Task: estimate the r2SCAN meta-GGA result for GaB2As3 (Imm2).
Answer: computed band gap 0.8 eV

Task: estimate the DFT (PBE) result for CuAu-ordered InGaSb2 (P-4m2).
Answer: lowest optical phonon at the zone centre (negative if imaginary) 43.24 cm⁻¹